compound, space group, case, theory, result
triclinic Cu₄BiO₃, P1̄, -, r²SCAN+rVV10, formation enthalpy -0.66 eV per atom
DyCrO3, Pnma, -, r²SCAN+U, largest altermagnetic splitting between spin-up and spin-down bands 0.11 eV; average altermagnetic spin splitting 0.021 eV; energy of the lowest non-altermagnetic order relative to the lowest altermagnetic order 3.3 meV per magnetic atom
Co3Ni4Cu, P4/mmm, (103) surface, r2SCAN, surface energy γ 2.29 J m-2
monoclinic Li₈GeO₃N₂, C2, -, r2SCAN, formation enthalpy -1.39 eV per atom
MgBe3O4, I-42m, -, HSE06, net magnetization 0.00 μB/atom
monoclinic Cr₂CaO₄, C2/m, -, r²SCAN+U, net magnetization 0.00 μB/atom
orthorhombic InFr₅Te₄, I222, -, r²SCAN+rVV10, G-modulus 3 GPa; Young's modulus E 9 GPa
D019 SnMg₃, -, -, r2SCAN, net magnetization 0.00 μB/atom